According to ωB97M-V//ωB97X-D3(BJ), gaseous BaCl2 (name: barium dichloride) has a change in the cation's energy on relaxing from the neutral's geometry of -1.16 eV and a change in the anion's energy on relaxing from the neutral's geometry of -0.11 eV. According to PBEsol + Boltzmann transport, Li2PtGa (F-43m) (remark: the same calculation in r2SCAN missed its lab check) has a phonon-limited resistivity at 295 K of 8.26 μΩ cm, a phonon-limited resistivity at 373 K of 10.7 μΩ cm and a phonon-limited resistivity at 673 K of 19.6 μΩ cm. At the HSE06 on r2SCAN geometries level, an In atom (neighbours O at 2.15, 2.16, 2.18, 2.22, 2.22 and 2.27 Å; nearest metal In at 3.25 Å; 2.56 Å from the defect) at interstitial H (charge +1; as a hydroxyl; nearest metals In at 2.5 Å, In at 2.6 Å, In at 2.8 Å, In at 2.9 Å and In at 2.9 Å) in a-In-Ga-O (cation ratio In:Ga = 3:1) (remark: such values missed their lab check, which had only other elements; a learned potential made the glass) shows a quadrupole coupling C_Q of ¹¹⁵In of 160 MHz and a field-gradient asymmetry η of 0.37. At the rev-vdW-DF2 level, atomic O adsorbed on Ru/Si-terminated CsCl-type RuSi(110) shows a net Bader charge on the adsorbate of -1.30 e, a work function change on adsorption (one adsorbate per 0.97 nm²) of 0.10 eV and a highest harmonic wavenumber of the adsorbate of 631 cm-1. According to RPBE//rev-vdW-DF2, the reaction Zn(N(CH3)2)(C2H5)* → Zn(C2H5)* + N(CH3)2* on Mo(110) (remark: only an estimate, as no saddle converged) has an activation barrier from the adsorbed reactant of 0.21 eV and an energy of the transition state relative to the gas-phase reactant of -1.16 eV. At the r²SCAN level, an Os-for-Si substitution in α-quartz SiO2 (P3221) (total spin moment of 3 μB in the -1 charge state and 2 μB in the -2 charge state, with a metastable structure in the -2 charge state) (remark: such values missed their lab check) shows a relaxation energy (charge -1, from the geometry of charge -2) of 1.36 eV, a Huang Rhys factor (charge -1, from the geometry of charge -2) of 49, an effective phonon energy (charge -1, along the -1/-2 configuration coordinate) of 22 meV, a relaxation energy (charge -2, from the geometry of charge -1) of 1.08 eV, a Huang Rhys factor (charge -2, from the geometry of charge -1) of 38 and an effective phonon energy (charge -2, along the -1/-2 configuration coordinate) of 21 meV. According to r2SCAN + Landauer transport, the hcp Ru Σ7 (21-30)[0001] symmetric tilt GB with Ta at the boundary (substituted for Ru, areal solute concentration 3.28 atoms/nm²) (remark: this method missed its lab check on pure metals' clean boundaries; may not be converged) has a specific resistance added to the clean boundary's of 0.094 fΩ m², a specific resistance of 0.670 fΩ m², a mean electron reflection probability of 49.5 % and a Landauer conductance per area of 0.7391 ×10¹⁵ S/m². At the GGA-PBEsol level, Sn-doped polar orthorhombic ZrO2 (Pca2₁) with Sn on 3.12% of cation sites (at zero stress, one Zr31SnO64 SQS realization, spatially uniform switching, roles of polar and spacer layers exchanged) (remark: not checked against measurements; another path to the same state is lower) shows a switching barrier of 96.2 meV per formula unit. According to r2SCAN+rVV10, a single Mo adatom on Rh(110) (remark: this method missed its lab check on barriers; the adatom is metastable, as it's lower once it enters or rearranges the surface; the slab's magnetism may be an artefact) has a hopping diffusion barrier in the easiest direction of 0.357 eV, a hopping diffusion barrier in the second easiest direction of 1.681 eV and a barrier for exchange with a surface atom of 0.345 eV. According to ωB97X-D3(BJ), the gas-phase reaction Al(CH3CH(CH3)O)(CH3)2 + B(OH)(OSiH3)2 → Al(OB(OSiH3)2)(CH3CH(CH3)O)(CH3) + CH4 (second reactant: a molecular model of boron's hydroxyl; surface modeled: silica) has a H-C distance (new bond in the second product) of 1.10 Å and a H-C Mayer bond order (new bond in the second product) of 1.00. According to ωB97M(2)//PBE0-D3(BJ), the gas-phase reaction Se(OiPr)2 + H2O → Se(OH)(OiPr) + iPrOH (remark: not checked against measurements) has a reaction enthalpy at 298 K of 19.9 kJ/mol. At the rev-vdW-DF2 with HSE06 band edges level, an Ar interstitial in hexagonal BN (μi = μi(pure element) for every species) (remark: a lower state may be missing; not converged with the cell's size; not checked against measurements) shows a formation energy with Fermi level in mid gap of 3.58 eV and a most stable charge with Fermi level in mid gap of 0.00 e. According to r²SCAN, AlB2-type YB2 (r²SCAN geometry) has a product ρλ of resistivity and mean free path (constant mean free path, along a) of 11.1 ×10⁻¹⁶ Ω m², a product ρλ of resistivity and mean free path (constant mean free path, along c) of 15.1 ×10⁻¹⁶ Ω m² and a product ρλ of resistivity and mean free path (constant mean free path, from the conductivity's mean over directions) of 12.2 ×10⁻¹⁶ Ω m². According to r2SCAN + a Boltzmann size-effect model, epsilon-NiIn ((11-20) surface orientation, in-plane transport direction orthogonal to [0001], no grain boundaries, purely diffuse surface scattering) (remark: not checked against measurements; its bulk resistivity comes from a calculation that missed its lab check) has a square-wire resistivity at 295 K (5 nm wide) of 108 μΩ cm, a square-wire resistivity at 295 K (10 nm wide) of 67.0 μΩ cm and a square-wire resistivity at 295 K (20 nm wide) of 45.5 μΩ cm. According to r²SCAN, a Zn atom (bonded to 4 O at 1.88 to 2.05 Å) in low-density amorphous InGaZnO4 (4.75 g/cm³) (defect-free quenched configuration #4) (remark: such values missed their lab check; a learned potential made the glass) has a quadrupole coupling C_Q of ⁶⁷Zn of -16.5 MHz and a field-gradient asymmetry η of 0.13. According to PBEsol (partly with r2SCAN force constants) + T-matrix and Boltzmann transport, a Ga-for-C substitution in 4H-SiC (P63mc) (polytype 4H, h-type C site, defect charge +1, unpaired electrons: 2, carrier scattering omitted, 1E20 defects/cm3, temperature 300 K, relaxation-time approx.) (remark: the same calculation in r2SCAN missed its lab check on dopants that give free carriers; the defect's scattering is probably a little low; leaves out scattering by the defect's spin or reorientation; from a small supercell, whose images affect the defect strongly; sensitive to a small gap between the defect's levels) has a phonon frequency (below which 50% of the heat is carried) of 2.2 THz and a phonon mean free path (below which 50% of the heat is carried) of 1300 nm. According to transition-state theory on r2SCAN-D4//PBE0-D3(BJ), the gas-phase reaction Sn(NEtMe)4 + HF → SnF(NEtMe)3 + HNEtMe (remark: not checked against measurements; the reactants first form a complex; the barrier from the reactants' complex may be much higher) has a log10 of the rate per molecule in s⁻¹ under 100 Pa of the co-reactant (400 °C) of 6.8. At the a mean-field microkinetic model on rev-vdW-DF2 (worse than guessing on published processes) level, the Ni-terminated Ni2Si(100) surface (δ phase, cell edges b < a < c) exposed in turn to NiCl2, SiHCl3 and H2 during thermal ALD of Ni2Si (doses: 10 Pa for 2 s then 100 Pa for 10 s then 100 Pa for 10 s, with 5 s purges) (remark: this model missed its lab check; growth from the precursor alone may be false; saturation is unsure, as dense layers rebuild the surface; rests on which adsorbates are assumed to crowd each other; the precursor would condense; the film may be impure; the window has gaps; a dose's limit may be the assumed depth at some temperatures; near this end, growth may be false, as a reactant would probably just condense) shows a lowest temperature of the ALD window (scanned from 50 to 400 °C) of 100 °C and a highest temperature of the ALD window (scanned from 50 to 400 °C) of 275 °C. At the HSE06 level, oxygen interstitial near the heterointerface of an amorphous HfO2 film on amorphous In3GaZn2O8 (1.0 Å into the amorphous HfO2 from interface 1, bonded to 1 In + 2 O at charge +2, bonded to 1 Hf + 1 In + 1 Zn at charge -2) (remark: one site in one model) shows a net spin moment (charge state 0) of 0.00 μB, a length of the O atom's shortest bond, to O (charge state 0) of 1.448 Å and an intrinsic atomic orbital (IAO) charge of the O atom (charge state 0) of -0.55 e. At the harmonic transition-state theory on rev-vdW-DF2 level, the reaction Co(CH3C(O)CHC(CH2)O)* → Co* + CH3C(O)CHC(CH2)O* on Co(0001) (remark: this method missed its lab check on barriers) shows a log10 of the forward rate constant in s⁻¹ (200 °C) of 4.9, a log10 of the forward rate constant in s⁻¹ (300 °C) of 6.2, a log10 of the forward rate constant in s⁻¹ (400 °C) of 7.1 and a log10 of the backward rate constant in s⁻¹ (300 °C, per site at unit coverages) of 9.8. At the harmonic transition-state theory on RPBE//rev-vdW-DF2 level, the surface step SiCl3OC(CH3)(CHC(CH3)(O))* → acac* + SiCl3* on the Ni/Si-terminated NiSi(111) surface (acac: acetylacetonate) (remark: only an estimate, as no saddle converged) shows a log10 of the backward rate constant in s⁻¹ (300 °C, per site at unit coverages) of -6.9 and a log10 of the reaction probability per collision from the gas (300 °C) of -15.8. At the r²SCAN level, Lu,Nb-codoped polar orthorhombic HfO2 (Pca2₁) with 12.5% Lu and 12.5% Nb on the cation sites (fully relaxed, one Hf24Lu4Nb4O64 SQS, uniform shift-across (SA) switching path through Pbcm, O passing through the cation planes) (remark: not checked against measurements) shows a switching barrier of 160.0 meV per formula unit, an energy of the reversed state relative to the start, with the dopants left in place of 0.4 meV per formula unit and a spontaneous polarization (half the charge switched along c) of 68.8 μC/cm². According to HSE06 on r2SCAN+rVV10 geometries, zinc blende AlN with Be on 4.17% of the cation sites and O on 4.17% of the anion sites (stress-free, one quasi-random Al46Be2N46O2 cell) (remark: not checked against measurements) has an energy relative to the wurtzite phase of 52.5 meV per formula unit. At the GGA-PBEsol level, a B interstitial in cubic diamond (C) (in the q = +1 charge state) (remark: from a small supercell, whose images affect the defect strongly) shows a distance from B to C (the nearest C) of 1.33 Å, a stretching force constant between B and C (the nearest C) of 57.4 eV/Å², a distance from B to C (the 2nd to 3rd nearest C) of 1.46 Å and a stretching force constant between B and C (the 2nd to 3rd nearest C) of 30.3 eV/Å². At the r2SCAN+rVV10 level, a hydroxyl-terminated MgO(111) slab (13.1 bridging OH/nm²) that has adsorbed 4.4 HF/nm² (cell area 0.92 nm²) (remark: a rebuilt layer, which a real surface needn't reach; from a provisional projection) shows a mean H-O ICOHP (added H bonded to 1 O) of -9.34 eV and a mean H-O bond order ICOBI (added H bonded to 1 O) of 0.75. According to r2SCAN+rVV10, ZnEt2 adsorbed on hydroxylated monoclinic HfO2(-111), with 2.3 terminal OH and 2.3 bridging OH per nm² (coverage 0.76 per nm², intact) (remark: not checked against measurements) has an adsorption energy (negative if bound) of -1.60 eV. At the rev-vdW-DF2//r2SCAN+rVV10 level, the reaction GeH2* → Ge* + H2(g) (elimination from an adsorbed fragment; the group's H leaves with one of its own H atoms) bridging the two atoms of one dimer (Ge and Ge) on (001)-(2×1) surface of Ge, clean away from the reaction site (surface supercell of 2.56 nm²) (remark: not checked against measurements; the surface rearranged as it relaxed) shows an activation barrier of 0.90 eV and a reverse barrier (from the adsorbed products) of 0.72 eV. According to rev-vdW-DF2//r2SCAN+rVV10, AlMe3 adsorbed on InP(100)-(2×2), ending in P dimers with one H each (coverage 0.72 per nm², intact) (remark: not checked against measurements; at best metastable, as a reacted form is lower in r2SCAN+rVV10) has an adsorption energy (against half a free Al2Me6 molecule) of -0.53 eV. At the r²SCAN level, Mo on Al's site in α-Al2O3 (R-3c) (charge +3, atom: O with 1 Mo at 1.83 Å and 3 Al at 1.94 to 2.15 Å, 1.8 Å from the defect) shows a Bader charge of O (ground state) of -1.27 e and a change in the Bader charge of O (from the perfect crystal) of 0.40 e. At the HSE06 level, a Si atom (bonded to 3 O at 1.62 to 1.68 Å and 1 C at 1.85 Å; 2.6 Å from the defect's centre; 0.9 Å into the amorphous SiO2 from the interface at the C face (000-1) of 4H-SiC) at an O vacancy (charge -1; spin moment 1 μB; 1.7 Å into the amorphous SiO2 from the interface at the C face (000-1) of 4H-SiC) in a stack of SiO2 on 4H-SiC(0001) and (000-1) (remark: one small model of the interface) shows an intrinsic-atomic-orbital (IAO) charge of Si (ground state) of 1.60 e. At the r2SCAN+rVV10 level, the etch reaction TiO2(s) + 4 CH3OH(g) → Ti(OCH3)4(g) + 2 H2O(g) of bulk crystalline TiO2 (P42/mnm) shows an overall reaction energy per atom removed of 0.90 eV. According to ωB97X-D3(BJ), gaseous Mg(SiH3)Cl⁻ (doublet, anion of: chloro(silyl)magnesium) has a Mg-Si distance of 2.644 Å, a Mg-Cl distance of 2.310 Å and a Cl-Mg-Si angle of 117 degrees.